Q: What does rev-vdW-DF2//r²SCAN+rVV10 give for tBuOH adsorbed on bare α-Al2O3(0001) (coverage 0.73 × 10¹⁴ cm⁻², molecular state)?
A: The adsorption energy (negative if bound) is -1.69 eV.

Q: What does ωB97M-V//r²SCAN+rVV10 give for WF6 adsorbed on hydroxylated monoclinic HfO2(-111), with 2.3 terminal OH, 2.3 bridging OH and 2.3 H2O per nm² (coverage 0.76 per nm², intact) (remark: not checked against measurements; a bond of the surface opens)?
A: The adsorption energy (negative if bound) is -2.72 eV.

Task: estimate the RPA+rSE@PBEsol//r²SCAN+rVV10 result for SiH$_{4}$ on amorphous Si$_{3}$N$_{4}$ with fluorine at 4.3 per nm² and NH at 4.3 per nm² (coverage 0.86 × 10¹⁴ cm⁻², molecular state) (remark: not checked against measurements; one small patch, and a learned potential made the glass; the surface is metastable, as it has a lower form).
Answer: adsorption energy (negative if bound) -0.26 eV

Task: estimate the RPBE-D3//r²SCAN+rVV10 result for atomic O adsorbed on GaN(0001), with three F for every four top Ga atoms (surface coverage 0.95 /nm²) (remark: not checked against measurements; the slab has an unscreened polarization field; a bond of the surface opens).
Answer: adsorption energy (negative if bound) -2.43 eV and adsorption energy (against half a free O2 molecule) 0.47 eV

Q: What does ωB97M-V//r²SCAN+rVV10 give for BuPO3H2 adsorbed on dried amorphous SiO2, with strained, exposed Si and 1.4 free OH per nm² (coverage 0.69 × 10¹⁴ cm⁻², molecular state) (remark: the same calculation in r2SCAN+rVV10 missed its lab check; one small patch, and a learned potential made the glass; the surface is metastable, as it has a lower form; at best metastable, as a reacted form is lower in r2SCAN+rVV10)?
A: The adsorption energy (negative if bound) is -2.43 eV.

Q: What does rev-vdW-DF2 give for ZrCp(NMe2)3 adsorbed on bare CoSi2(111), ending in a Si-Co-Si trilayer (coverage 0.91 × 10¹⁴ cm⁻², molecular state) (remark: not checked against measurements)?
A: The adsorption energy (negative if bound) is -2.25 eV.

Task: estimate the RPBE-D3//r²SCAN+rVV10 result for SiCl$_{4}$ adsorbed at the bare (001) face of monoclinic WO$_{3}$ (coverage 0.92 × 10¹⁴ cm⁻², molecular state) (remark: not checked against measurements).
Answer: adsorption energy (negative if bound) -0.44 eV

Q: What does rev-vdW-DF2//r²SCAN+rVV10 give for CH$_{2}$F$_{2}$ adsorbed on silicon (100)-(2×1) with one OH and one H on every dimer, the OH groups lined up on the same side of the row (coverage 0.85 × 10¹⁴ cm⁻², molecular state) (remark: not checked against measurements)?
A: The adsorption energy (negative if bound) is -0.28 eV.

Q: What does ωB97M-V//r²SCAN+rVV10 give for adsorption system of SiHCl$_{3}$ on hydroxylated TiO$_{2}$(001) (anatase), 4.7 terminal OH nm^-2 (coverage 0.78 × 10¹⁴ cm⁻², molecular state) (remark: not checked against measurements; distant slab atoms move, so it may depend on the cell's size; the real surface's reconstruction is left out)?
A: The adsorption energy (negative if bound) is -0.86 eV.

Q: What does rev-vdW-DF2 give for Ta(NtBu)(NEt2)3 adsorbed on bare NiSi(010), in the setting Pnma, whose b is the shortest axis (coverage 0.44 per nm², intact) (remark: not checked against measurements; the thin slab distorts; the surface is metastable, as it has a lower form)?
A: The adsorption energy (negative if bound) is -1.80 eV.

Task: estimate the r²SCAN+rVV10 result for MoF6 adsorbed on Si0.5Ge0.5(100)-(2×1), with one H on each dimer atom (coverage 0.82 per nm², intact) (remark: not checked against measurements; the gap nearly closes, so it's sensitive to the cell and method; one random arrangement of the alloy; at best metastable, as a reacted form is lower in r2SCAN+rVV10).
Answer: adsorption energy (negative if bound) -0.61 eV

Task: estimate the optB88-vdW//rev-vdW-DF2 result for TaCl3 adsorbed on Si-terminated TaSi2(10-12) (remark: the same calculation in rev-vdW-DF2 missed its lab check; the surface itself rearranges).
Answer: adsorption energy (negative if bound) -4.19 eV and formation energy (against Ta(s), HCl(g) and H2(g)) -4.37 eV

Task: estimate the rev-vdW-DF2 result for N2 adsorbed on Mo(321) (remark: this method missed its lab check).
Answer: adsorption energy (negative if bound) -1.91 eV and formation energy (against NH3(g) and H2(g)) -0.22 eV

Task: estimate the vdW-DF2 result for WCl$_{5}$ on clean Ru(0001) (coverage 0.99 × 10¹⁴ cm⁻², molecular state) (remark: the same calculation in r2SCAN+rVV10 missed its lab check; at best metastable, as a reacted form is lower in r2SCAN+rVV10).
Answer: adsorption energy (negative if bound) -3.16 eV

Task: estimate the r²SCAN+rVV10 result for HfCl$_{4}$ adsorbed on the bare (111) surface of Ge in a (2×2) adatom plus rest-atom reconstruction (coverage 0.60 × 10¹⁴ cm⁻², molecular state) (remark: this method missed its lab check).
Answer: adsorption energy (negative if bound) -1.00 eV

Task: estimate the r²SCAN+rVV10//rev-vdW-DF2 result for atomic Cl on CO-precovered Ir(111) (7.8 CO/nm²) (surface cell area 1.03 nm²) (remark: the same calculation in rev-vdW-DF2 missed its lab check on clean surfaces; the layer rearranges into a higher form than its reference, and a lower one may exist).
Answer: adsorption energy (negative if bound) -3.05 eV and change in adsorption energy from the clean surface (positive if weaker) 0.35 eV